DFT results

Crystal & System & Method & Remark & Result \\
\hline
film of cubic SiC$_{2}$N$_{4}$(110) on cubic ScPdSb(110) & - & r2SCAN+rVV10 with HSE06 band edges & - & barrier height for holes going from the film to the substrate -1.78 eV; barrier height for electrons going from the substrate to the film 3.38 eV \\
Li(110)/WSi$_{2}$(001) & - & r2SCAN+rVV10 & - & interfacial distance 1.71 Å \\
HfSe$_{3}$/SnS$_{2}$ bilayer & - & r2SCAN+rVV10 with HSE06 band edges & this method failed a lab check: barrier for holes & barrier height for holes going from the bottom layer to the top layer -1.643 eV \\
Cl as an interstitial at the interface of C49-TiSi2(131) on Si(111) & 1.3×10¹⁴ per cm² & DFT (r2SCAN) & another sort of site lies lower; a lone dopant may differ; an idealized interface; this method failed its lab check & E$_{seg}$ (from bulk Si) -2.30 eV; segregation energy from bulk C49-TiSi$_{2}$ -5.53 eV; dopant partition energy in C49-TiSi$_{2}$ relative to the interior of silicon 3.23 eV; electron Schottky barrier height shift, doped minus undoped -0.37 eV \\